PBEsol run on Al3PSb2 in P3m1, no. 156, under uniaxial strain of +1.6% in the [0001] direction finished: energy difference ΔE with respect to the unstrained lattice = 2.169 meV per atom, uniaxial stress (tension positive) = 1.693 GPa
HISS run on TaSi2 in Fddd, no. 70, strained +6.75% in shear between [100] and [001] (remark: without LO-TO splitting) finished: ω_max(Γ) = 486 cm^-1
LDA run on trigonal BaSi2 in P-3m1, -1.5% biaxial strain in the (11-20) plane finished: theoretical band gap = 0.0 eV; vs experiment: unstrained BaSi2 (orthorhombic, BaSi2 type, Pnma): band gap = 1.3 eV (300 K, indirect; one of two listed values)
GW (G₀W₀@r2SCAN) run on GaAl3In2As4P2 in Cm, no. 8, P = 4 GPa finished: theoretical minimum direct band gap = 1.504 eV
rVV10 run on Pt3TeSe5 in R3, no. 146 finished: cell volume per atom = 23 A^3/atom
HSE06 run on RuTiWV in F-43m, no. 216 finished: theoretical band gap = 0.0 eV
MGGAC run on La2MnCoSi6 in Amm2, -2.25% biaxial strain in the (001) plane finished: N(E) within ~0.2 eV of EF = 0.416 states/eV per atom
r2SCAN run on CsKAg2Te2 in P-3m1 finished: frequency of the lowest Γ-point optical mode (negative values denote imaginary frequencies) = 36.87 cm^-1
DD-RSH-CAM run on Al2PSb in Pmc21, no. 26 finished: theoretical minimum direct band gap = 1.387 eV
HSE06 run on In2S2Te in I41md, no. 109 finished: cell volume per atom = 33 A^3/atom
HSE06 run on AlMgScO4 in R3m, no. 160 finished: theoretical band gap = 6.1 eV
PET-OMAD-S+D3(BJ) (machine-learned potential) run on AlGa2NP2 in Imm2, no. 44, -1% biaxial strain parallel to (001) finished: energy difference ΔE with respect to the unstrained lattice = 1.564 meV per atom, average in-plane stress (σxx + σyy)/2 (tensile > 0) = -1.523 GPa
r2SCAN run on Zr2HfN in C2, no. 5, under uniaxial strain of -0.5% in the [100] direction finished: N(E) within ~0.2 eV of EF = 0.443 states/eV per atom, energy difference ΔE with respect to the unstrained lattice = 0.237 meV per atom, uniaxial stress (tension positive) = -0.878 GPa
r2SCAN run on Mo2TaCN2 in Cm, no. 8 finished: mean distance between the molybdenum site and the 6 closest atoms = 2.199 angstrom
B1WC run on Sn4TeSeS6 in R3m, no. 160 finished: alloy formation enthalpy from the R-3m parent compounds Sn2SeS3 and Sn2TeS3 = 3.685 meV per atom
HSE06 run on SrSnO3 in R-3c finished: ΔEf = -2.3 eV atom⁻¹